Computed values

DFT-PBEsol gives AgCu₇ (P-6m2, no. 187) (under 6 GPa) an atomic volume of 12.7 A^3/atom.
DFT-HSE06 gives UPtSn (P-62m, no. 189) (+1.5% uniaxial deformation along [1-100], cell otherwise fixed) a calculated VBM–CBM gap of 0.00 eV.
HSEsol gives NbIr (P4/mmm) (-2% uniaxial strain along [001]) a N(E) within ~0.2 eV of EF of 0.603 states/eV per atom and an average electron speed at the Fermi level of 8.337 10⁵ m/s.
vdW-DF2 predicts that Y₃ScO₆ (R-3, no. 148) has a CBM effective mass of 0.68 m_0.
OFR2 gives Li2CaGe (Fm-3m) a formation enthalpy of -0.45 eV per atom.
DFT-r2SCAN predicts that Pd₂NiSi₄ (C2/m, no. 12) (+1.6% strain applied along the [100] axis) has a N(E) within ~0.2 eV of EF of 0.324 states/eV per atom, an energy difference ΔE with respect to the unstrained lattice of 1.171 meV/atom and a uniaxial stress σ (positive in tension) of 1.528 GPa.
DFT-PBEsol gives MoAu₃Te₄ (P-43m, no. 215) a net spin moment of 0.11 μB/atom.
SevenNet-l3i5 (machine-learned potential) gives LiNi₂Al (P4/mmm, no. 123) a formation enthalpy of -0.38 eV per atom.